1. orthorhombic Ti3SiO [Cmcm, no. 63], Br-for-O substitution, 1 out of 6: GGA-PBEsol energy of substitution 7.0 eV
2. orthorhombic ReCs3O4 [Imm2, no. 44], F-for-O substitution (5-fold site), 1 out of 16: r2SCAN+rVV10 net spin magnetisation per cell 1 μB, maximum local spin moment 0.426 μB
3. monoclinic Ge4Sn2SeTe5 [Cm, no. 8]: GGA-PBEsol (remark: doubtful: the gap is so narrow that the bands may be inverted) hole eff. mass (directional harmonic avg.) 0.059 m0
4. Zr6FeZn [C2/m], neutral Zn-on-Zr antisite (13-fold site), 32-atom cell: HSE (remark: doubtful: the cells may be in different spin or electronic states, so their differences needn't come from the stated change) density of states within about 0.4 eV of the Fermi energy 0.741 states/eV per atom, degree of spin polarisation around EF 0.87 %, net spin magnetisation per cell 7.971 μB, maximum local spin moment 2.916 μB
5. orthorhombic GeSbTe [Pnna, no. 52], two-dimensional structure, 1-layer slab: rVV10 conduction-band effective mass 0.52 m0
6. monoclinic Sn5PbSe6 [C2/m, no. 12], neutral vacancy on the Sn sublattice (site 3 of 3), pure-element reservoirs, 36-atom supercell: r²SCAN (remark: doubtful: the cells may differ in a second way, such as a distortion that only some of them made, so their differences needn't come from the stated change) E_f 0.5 eV
7. PbZrO3 [Imma], Sc substituting for Zr, 1 in 6: GAM theoretical largest Eg near the Fermi energy 2.300 eV, theoretical energy separation between the highest filled and lowest empty states 0.000 eV
8. Pb3SnSSe3 [Pmm2], As substituting for Se (site 2 of 3), 1 in 12: r²SCAN (remark: doubtful: the cells may differ in a second way, such as a distortion that only some of them made, so their differences needn't come from the stated change) unit-cell parameter a 4.379 Å, unit-cell parameter b 6.060 Å, cell length c 8.591 Å, relative change in volume per atom -0.674 %
9. orthorhombic Pt4SeS3O16 [Imm2, no. 44]: r2SCAN+D3(BJ) conduction-band effective mass 0.66 m0
10. orthorhombic CaBaSi [Pnma, no. 62], (010) slab, 10.0-Å-thick slab: r2SCAN+D3(BJ)-ATM E_vac − E_CBM 2.1 eV
11. tetragonal AgAuMg2 [P4/mmm, no. 123], neutral Mg-on-Au antisite defect, 32-atom supercell: HSE density of states within about 0.4 eV of the Fermi energy 0.254 states/eV per atom
12. Ga8Se3S5 [P1], neutral Ga vacancy (site 2 of 8), 32-atom cell: r2SCANh (remark: doubtful) theoretical largest Eg near the Fermi energy 1.112 eV, net spin magnetisation per cell 0.500 μB, maximum local spin moment 0.111 μB
13. monoclinic AlIn7As5Sb3 [Pm, no. 6], Te-for-As substitution (site 1 of 5), 1 out of 10: mBEEF theoretical energy separation between the highest filled and lowest empty states 0.000 eV
14. orthorhombic ordered ZnS0.5Se0.5 [Pmm2, no. 25], Te-for-S substitution (site 1 of 3), 1 out of 6: r²SCAN unit-cell parameter a 3.952 Å, unit-cell parameter b 3.953 Å, cell length c 16.74 Å, average of the 4 shortest interatomic distances from the doping site 2.578 Å, relative change in volume per atom 3.375 %
15. tetragonal RhNb8 [I4/mmm, no. 139], (110) slab, 6.8-Å-thick slab: DFT-LDA density of states within about 0.2 eV of the Fermi energy 1.199 states/eV per atom
16. monoclinic ordered Mg0.375Cd0.625Te [Pm, no. 6], neutral vacancy on the Mg sublattice (site 2 of 3), 32-atom supercell: r²SCAN (remark: doubtful: a missing or small moment may come from starting with too little spin, or none) mean outward NN displacement Δr around the defect -0.150 Å, maximum displacement of a host atom from its unrelaxed position 0.288 Å
17. monoclinic Nb2PtSe6 [C2/m, no. 12]: rev-vdW-DF2 density of states within about 0.2 eV of the Fermi energy 0.207 states/eV per atom
18. BaZnBiSb [C2/m], neutral Sb-on-Bi antisite, 32-atom cell: HSE density of states within about 0.4 eV of the Fermi energy 0.162 states/eV per atom
19. Y6Al2O [Fm-3m], (111) surface, 5.5 Å film: HSE theoretical band gap Eg 0.0 eV
20. tetragonal GaReSi [P4/nmm, no. 129], (110) slab, 6.7-Å-thick slab: vdW-DF-C09 (remark: doubtful) work function Φ 4.3 eV
21. Cd3S2Te [Cm]: HSE theoretical largest Eg near the Fermi energy 1.479 eV, theoretical energy separation between the highest filled and lowest empty states 1.479 eV
22. monoclinic Pt8LaSr3 [Cm, no. 8]: r²SCAN density of states within about 0.4 eV of the Fermi energy 0.565 states/eV per atom
23. Sr2RuZnO6 [I4/m], neutral Zn vacancy, 40-atom cell, from the pure elements: HSE (remark: doubtful: it includes the strain energy of another functional's geometry) E_f 5.6 eV
24. rhombohedral Mo2Ta3 [R-3m, no. 166], neutral vacancy on the Ta sublattice (next to 6 Mo and 8 Ta), supercell of 35 atoms, under tantalum-rich conditions: r2SCAN+D3(BJ) E_f 5.4 eV
25. cubic Al12Mn [Im-3, no. 204], Ga-for-Al substitution, 1 out of 24: OFR2 (remark: doubtful: it includes the strain energy of another functional's geometry) energy of substitution 0.1 eV
26. LaO2 [Amm2], (010) surface, 5.6 Å film: GGA-PBEsol surface energy 1.1 J m-2
27. cubic BiRb6AsS8 [P-43m, no. 215]: GGA-PBEsol (remark: doubtful) mean clamped-ion dielectric constant 4.333, long-wavelength index of refraction (isotropic average) 2.082
28. orthorhombic CuCo3Nb2 [Ama2, no. 40], (010) slab, 4.1-Å-thick slab: PBEsol+DMFT largest long-lived d-shell local moment in the paramagnetic state 0.966 μB, largest unscreened (instantaneous) d-shell local moment 1.777 μB, quasi-particle mass in units of the bare band mass 2.020
29. monoclinic Ru8Ir [C2/m, no. 12]: GGA-PBEsol atomic volume 13 A^3/atom
30. orthorhombic MoZrSi [Pnma, no. 62], (010) slab, 3.5-Å-thick slab: vdW-DF-C09 (remark: doubtful: it includes the strain energy of another functional's geometry) surface energy 2.8 J m-2
31. orthorhombic Nb12TaSb3 [Pmmm, no. 47]: GGA-PBEsol density of states within about 0.4 eV of the Fermi energy 0.754 states/eV per atom, Hill shear modulus 86.07 GPa, Hill-averaged Young's modulus 223.7 GPa, νH 0.300
32. tetragonal Sn3AsTe2 [I4/mmm, no. 139], (110) slab, 9.1-Å-thick slab: GGA-PBEsol work function Φ 4.5 eV